Computed values

- SiO<sub>2</sub>/strained-Si<sub>0.75</sub>Ge<sub>0.25</sub>(001) (in-plane lattice constant of Si), Si atom (bonded to 3 Si at 2.34 to 2.36 Å and 1 Ge at 2.37 Å; 4.9 Å from the defect's centre; 7.6 Å into the Si0.75Ge0.25 from the interface) at interstitial H (charge +1; 6.8 Å into the Si0.75Ge0.25 from the interface) in a stack: r2SCAN ΔSCF on HSE06 geometries (remark: atoms' shifts narrowly missed their lab check; one small model of the interface; the alloy is an ordered stand-in; the frozen core made Si's shifts 12% too large in test molecules) Si 2p binding energy shift with respect to the same atom without the defect 0.25 eV
- nitrided SiO<sub>2</sub> layer on the basal faces of 4H-SiC, Si atom (bonded to 2 O at 1.64 Å, 1 C at 1.86 Å and 1 Si at 2.53 Å; 1.5 Å from the defect's centre; 1.0 Å into the amorphous SiO2 from the interface at the C face (000-1) of 4H-SiC) at an O vacancy (charge 0; 1.5 Å into the amorphous SiO2 from the interface at the C face (000-1) of 4H-SiC) in a stack: r2SCAN ΔSCF on HSE06 geometries (remark: atoms' shifts narrowly missed their lab check; one small model of the interface; the frozen core made Si's shifts 12% too large in test molecules; includes this model's interface dipole) Si 2p binding energy shift with respect to the average in the interior of defect-free 4H-SiC 1.15 eV
- SiO2 on Si(110), Si atom (bonded to 1 H at 1.62 Å, 1 O at 1.62 Å and 2 Si at 2.32 to 2.33 Å; bonded to the added H; 1.1 Å into the Si from the interface) at interstitial H (charge +1; 0.6 Å into the Si from the interface) in a stack: HSE06 ΔSCF (remark: atoms' shifts narrowly missed their lab check; one small model of the interface; the frozen core made Si's shifts 12% too large in test molecules) Si 2p binding energy shift with respect to the average in the interior of defect-free silicon 2.06 eV
- a-HfO<sub>2</sub>-coated a-SiO<sub>2</sub>, Si atom (bonded to 4 O at 1.58 to 1.72 Å; 4.2 Å from the defect's centre; 0.9 Å into the amorphous SiO2 from the interface) at interstitial H (charge +1; 0.9 Å into the amorphous SiO2 from the interface) in a stack: r2SCAN ΔSCF on HSE06 geometries (remark: atoms' shifts narrowly missed their lab check; one small model of the interface; the frozen core made Si's shifts 12% too large in test molecules) Si 2p binding energy shift with respect to the same atom without the defect 0.31 eV
- 4H-carborundum (space group P6<sub>3</sub>mc), F<sub>C</sub>–Si<sub>C</sub> center, 4H polytype, charge -1, on the C site with 4 Si at 1.89 Å, atom: Si with 4 Si at 2.17 to 2.21 Å, part of the defect: r2SCAN ΔSCF (remark: such values missed their lab check; the frozen core may make Si's shifts 10 to 20% too large) Si 2p binding energy minus its site-averaged value in the defect-free lattice -3.23 eV, initial-state term of ΔE<sub>B</sub>(Si 2p) (reference: mean over Si sites in the perfect lattice) -2.85 eV, screening contribution to the Si 2p binding-energy shift vs. the silicon site average in the pristine crystal -0.38 eV
- HfO<sub>2</sub>/SiO<sub>2</sub> doped with La on (001)-oriented Si, Si atom (bonded to 1 B at 2.08 Å and 3 Si at 2.38 to 2.46 Å; bonded to the added B; 1.6 Å into the Si from the Si/SiO2 interface at the channel's lower face) at a Si dangling bond (backed by two Si and one O) with B in place of the Si (charge 0; 1.0 Å into the Si from the Si/SiO2 interface at the channel's lower face) in a stack: PBEsol ΔSCF on HSE06 geometries (remark: atoms' shifts narrowly missed their lab check; one small model of the interface; the frozen core made Si's shifts 12% too large in test molecules) Si 2p binding energy shift with respect to the same atom without the defect -0.05 eV, initial-state Si 2p binding energy shift relative to the same atom in the defect-free structure -0.06 eV, final-state component of the Si 2p CLS vs. the same atom in the defect-free cell 0.01 eV
- HfO<sub>2</sub>/SiO<sub>2</sub> dielectric stack on the (001) surface of Si<sub>0.75</sub>Ge<sub>0.25</sub> constrained in plane to the Si lattice constant, Si atom (bonded to 3 Si at 2.30 to 2.34 Å and 1 Ge at 2.37 Å; 4.1 Å from the defect's centre; 6.0 Å into the Si0.75Ge0.25 from the Si0.75Ge0.25/SiO2 interface at the channel's upper face) at C on Si's site with added H (charge -1; 3.0 Å into the Si0.75Ge0.25 from the Si0.75Ge0.25/SiO2 interface at the channel's upper face) in a stack: r2SCAN ΔSCF on HSE06 geometries (remark: atoms' shifts narrowly missed their lab check; one small model of the interface; the alloy is an ordered stand-in; the frozen core made Si's shifts 12% too large in test molecules) Si 2p binding energy shift with respect to the same atom without the defect -0.54 eV